We ran HSE06 on r2SCAN geometries on an O atom (bonded to 2 Ga and 1 Zn at 1.83 to 1.99 Å) in a-In–Ga–Zn–O with cation ratio In:Ga:Zn = 1:4:1 (pristine structure from quench run 6) (remark: such values missed their lab check; a learned potential made the glass) and found that its quadrupole coupling C_Q of ¹⁷O is 5.86 MHz.
We ran DD-r2SCAN on interstitial molybdenum (Mo_i) in alpha-Al2O3 [R-3c, #167] (N↑ − N↓ equivalent to 2 μB at q = +4 and 3 μB at q = +3) (remark: the same atoms are lower as another defect; an unsure charge correction; such values missed their lab check) and found that its emission width at 0 K (electron capture at charge +4) is 0.80 eV and its emission width at 0 K (hole capture at charge +3) is 0.76 eV.
When Ni on Ti's site in anatase TiO2 [I41/amd] (charge -1, spin 1/2, about D2d symmetry) is calculated with DD-PBE0 on HSE06 geometries, the net spin on all the Ni atoms is 0.87 electrons, the net spin on all the O atoms is 0.07 electrons and the net spin on all the Ti atoms is 0.06 electrons.
We ran RPBE//rev-vdW-DF2 on Ru(acac)3 adsorbed on Al-terminated RuAl(100) precovered with 14.9 Al per nm² (1.61 nm² cell, acac: acetylacetonate) (remark: the same calculation in rev-vdW-DF2 missed its lab check on clean surfaces; the layer is metastable) and found that its adsorption energy (negative if bound) is -0.79 eV.
We ran r2SCAN on a Ga atom (with a share of the trapped electrons; neighbours O at 1.92, 1.92 and 1.92 Å; H at 1.83 Å; nearest metal Ga at 2.45 Å; 1.28 Å from the defect) at an O vacancy holding one H (charge -1; as H on metal; the missing O was bonded to 1 In and 2 Ga; nearest metals Ga at 1.3 Å, Ga at 1.8 Å, In at 2.4 Å, Ga at 3.1 Å and Ga at 3.6 Å) in amorphous In-Ga mixed oxide with a molar In-to-Ga ratio of 1:5 (remark: a learned potential made the glass; the structure isn't a minimum in HSE06; it may ionize in a larger cell; metals trap two of the electrons, and in HSE06 such forms are almost never as stable as charge +1) and found that its gain of s electrons in the atom's sphere (relative to the same atom without the defect) is 0.04.
When an In atom (bonded to 5 O; 2.76 Å from the defect) at an O vacancy holding one H (charge +1; as H on metal; the missing O was bonded to 3 In and 1 Zn; nearest metals Zn at 2.0 Å, In at 2.3 Å, In at 2.4 Å, In at 2.8 Å and In at 2.8 Å) in a-In–Ga–Zn–O with cation ratio In:Ga:Zn = 5:1:6 is calculated with r2SCAN (remark: not checked against measurements; a learned potential made the glass; without the cell's charged background, about 0.2 eV higher per unit of positive charge; with the core hole its sign may differ), the initial-state In 1s binding-energy shift (relative to its element's mean in the defect-free film) is -0.03 eV and the initial-state In 1s binding-energy shift (relative to the same atom without the defect) is -0.09 eV.
When ZnTe (F-43m) with 6.25% of the Zn atoms replaced by Cu (1.1×10²¹ cm⁻³) (neutral dopants in a periodic supercell, lattice constants fixed at the undoped r2SCAN+rVV10 values, without SOC) is calculated with LAK on r2SCAN geometries (remark: not checked against measurements), the dopant scattering potential for holes (rms matrix element times cell volume, between states 0.73 Å⁻¹ apart and 0.23 eV from the band edge) is 130 eV Å³.
When the aqueous oxidation of the Si-Si bond of Si(OH)3-SiH2CH3 (a cluster model of carbon-doped silicon) by peracetic acid (microsolvated by 3 additional H2O, c(etchant) = 1 mol/L, oxidation in multiple steps) is calculated with ωB97M-V/SMD//B3LYP-D4 (remark: this method missed its lab check), the Gibbs energy barrier at 25 °C (largest rise from the reactants or any minimum reached first) is 73.8 kJ/mol, the log10 of the Eyring rate per bond in s⁻¹ (25 °C, 1 mol/L of etchant) is -0.1 and the log10 of the second-order Eyring rate constant per bond in L mol⁻¹ s⁻¹ (25 °C, dilute limit) is -0.1.
We ran r2SCAN+rVV10 on (Li, Hf)-codoped w-AlN with Li on 12.5% and Hf on 25% of cation sites (fully relaxed, one Al30Hf12Li6N48 SQS, uniform switching through the layered hexagonal (P6_3/mmc) structure) (remark: this method missed its lab check; real films switch at far lower fields) and found that its intrinsic coercive field from the path's steepest slope (forward) is 5.5 MV/cm and its intrinsic coercive field from the path's steepest slope (backward) is 7.1 MV/cm.
We ran r2SCAN on an additional Cl atom in a-Ti42C17N41 (lowest-energy site, averaged over cells) (remark: a most stable site has a host atom moved to another place, and a lower one may have been missed; a learned potential made the glass) and found that its distance from Cl to the nearest host atom is 2.44 Å and its coordination number of Cl is 4.3.
When a dangling bond on a Ga atom back-bonded to two Sb and one O, near the interface between Al2O3 and GaSb(001) terminated by Ga (0.2 Å into the GaSb from interface 1, the upper cation-terminated (001) face of GaSb against Al2O3, total charge 0, reaction: Ga• + H2O → Ga-OH + H) is calculated with LC-ωPBE (remark: one path at one site in one model; the released atom ends up bonded, not free; the products have a lower arrangement; not checked against measurements), the energy of the final state relative to the neutral dangling bond alone and H2O in the gas is -0.51 eV.
When a substitutional beryllium impurity at the niobium site (Be_Nb) in ζ-Nb2O5 (best-case growth conditions for incorporation, μ_Be = -4.85 eV and μ_Nb = -7.36 eV with the elemental standard states as zero) is calculated with r2SCAN with HSE06 band edges (remark: not checked against measurements), the formation energy with Fermi level at valence band top (charge +3) is 0.67 eV, the formation energy with Fermi level at valence band top (charge +2) is 1.72 eV, the formation energy with Fermi level at valence band top (charge +1) is 2.85 eV, the formation energy with Fermi level at valence band top (charge 0) is 4.27 eV, the formation energy with Fermi level at valence band top (charge -2) is 8.60 eV and the formation energy with Fermi level at valence band top (charge -3) is 9.89 eV.
We ran r2SCAN on Si3N4 [P31c] (α-Si3N4-type structure, in tension along [0001], other stresses relaxed) and found that its true tensile stress (at 15% tensile strain) is 48.5 GPa, its true tensile stress (at 17.5% tensile strain) is 53.3 GPa, its true tensile stress (at 20% tensile strain) is 57.2 GPa, its true tensile stress (at 22.5% tensile strain) is 60.2 GPa, its true tensile stress (at 25% tensile strain) is 61.6 GPa and its true tensile stress (at 27.5% tensile strain) is 61.0 GPa.
When layered hexagonal (held flat) AlN with Mg on 12.5% of the cation sites and Hf on 12.5% of the cation sites, with the dopants filling adjacent basal planes in turn (σ = 0, Al36Mg6Hf6N48 supercell) is calculated with r2SCAN (remark: not checked against measurements), the lattice constant a is 3.416 Å and the lattice constant c is 4.199 Å.
We ran r2SCAN+rVV10 on Nb_6 cluster on monolayer MoSe2 (lowest-energy structure found, unreacted with the surface) (remark: this method missed its lab check; rests on an intact structure that is metastable against reacting with the surface) and found that its energy to split into adsorbed clusters of 4 and 2 atoms is 4.83 eV.
When an N atom (in H3N2; bonded to 2 H and N, and to Ni of the surface) of the adsorbed product of the step N2H4 → NHNH2* + H* (N2H4 dissociates at a bond to H) on adsorbate-free Ni (111) facet (coverage = 1.20/nm2) is calculated with PBEsol ΔSCF on r2SCAN+rVV10 geometries (remark: not checked against measurements; the product may have lower forms), the core-level N 1s binding-energy shift (relative to N bonded to 2 H and N in gaseous N2H4, after adding the adsorbate-free surface's work function) is -0.33 eV.
When the reaction O-H* + SnEt4 → O-SnEt3* + C2H6 (first ligand exchange) on α-cristobalite SiO2(101) surface with 4.9 single silanol groups/nm² (periodic cell with a 1.63 nm² cross section) is calculated with r2SCAN+rVV10, the H-C distance at the transition state (a bond that the reaction forms) is 1.31 Å, the Sn-O distance at the transition state (a bond that the reaction forms) is 2.84 Å, the O-H distance at the transition state (a bond that the reaction breaks) is 1.36 Å, the Sn-C distance at the transition state (a bond that the reaction breaks) is 2.39 Å and the lower bound on the transition state's imaginary frequency is 967 cm-1.
We ran HSE06 ΔSCF on r2SCAN+rVV10 geometries on a Si atom (in I3Si; bonded to 3 I, and to O of the surface) of reacted SiI4 (split into I3Si (on Hf and O) and I (on Hf)) on HfO2(-111) (monoclinic, hydroxylated, 2.3 terminal OH nm⁻² + 2.3 bridging OH nm⁻²) (coverage = 0.76/nm2) (remark: not checked against measurements; other products may be lower) and found that its core-level Si 2p3/2 binding-energy shift (relative to Si bonded to 4 I in gaseous SiI4) is -0.97 eV.
When a regular Si-Si bond with added NH near the interface of SiO2 on Si0.75Ge0.25(001) strained to Si (in the Si0.75Ge0.25, 1.6 Å away from interface 1) is calculated with HISS (remark: one site in one model; a lower structure may be missing; not checked against measurements), the passivation reaction energy (negative if exothermic) exchanging atoms with N2 molecules and H2 molecules (Fermi level at mid-gap of Si0.75Ge0.25) is -1.40 eV and the passivation reaction energy (negative if exothermic) from NH3, releasing H2 (Fermi level at mid-gap of Si0.75Ge0.25) is -0.17 eV.
We ran PBEsol on an ordered alloy formed by replacing 1 out of every 8 In atoms with Cd in InP [F-43m, #216] (charge-neutral In7CdP8 cell with F-43m symmetry, sheared on the (111) plane in the [11-2] direction, remaining stresses relaxed to zero) (remark: not checked against measurements; another distortion may set in much earlier; earlier instabilities weren't tested) and found that its ideal shear strength (first peak of the true stress) is 3.71 GPa, its engineering shear strain at the peak stress is 35 % and its change in the ideal shear strength from the pure host's is -6.7 %.
When an O atom (bonded to 1 Si at 1.63 Å and 2 Ga at 1.93 to 2.06 Å; 1.8 Å from the defect's centre; 0.6 Å into the amorphous SiO2 from the interface at the metal face (0001) of Al0.25Ga0.75N) at a Ga dangling bond (backed by three N) with added F (charge 0; at the interface at the metal face (0001) of Al0.25Ga0.75N) in a stack of slab of Al0.25Ga0.75N with SiO2-covered polar faces is calculated with HSE06 (remark: one small model of the interface; the passivant doesn't stay bonded at the defect; the defect has rebonded away from its first site), the intrinsic-atomic-orbital (IAO) charge of O (ground state) is -0.80 e.
We ran r2SCAN on substitutional V on the Si site at the I3 (T2) (0001) stacking fault in Si [P63/mmc, #194] (q = +1) (remark: the charge may not stay on the guest; the cell has no gap, so the charge may not stay on the guest) and found that its magnetic moment of V (on the site nearest the fault plane) is 1.23 μB and its magnetic moment of V (far from the fault) is 1.32 μB.
When the reaction Ga-O + H2S → Ga-SH + H-O of one molecule with one Ga-O bond in Ga2O3 glass (for cleavage of one 1.91 Å bond selected for a low transition-state energy, where the attacked Ga has 5 O neighbors and the departing O has 3 Ga neighbors, with angles of 120° and 121° to the bond at that O) is calculated with r2SCAN on r2SCAN+rVV10 geometries (remark: barely checked against measurements; a learned potential made the glass; other bonds change too; probably about 0.2 eV too low, to judge by coupled cluster on molecules; the search is unsure in glasses with a metal; the attacked bond doesn't fully break), the transition-state energy (relative to the free gas and the empty glass) is 1.04 eV and the activation barrier (from the molecule's lowest state beside the bond) is 0.64 eV.
We ran r2SCAN on CuI [F-43m, #216] (under uniaxial tension along [100], all other stress components relaxed) (remark: past the first instability in r2SCAN) and found that its volume change (at 45% tensile strain) is 17.9 %, its volume change (at 47.5% tensile strain) is 19.5 %, its volume change (at 50% tensile strain) is 21.3 %, its volume change (at 52.5% tensile strain) is 23.1 %, its volume change (at 55% tensile strain) is 24.9 % and its volume change (at 57.5% tensile strain) is 26.9 %.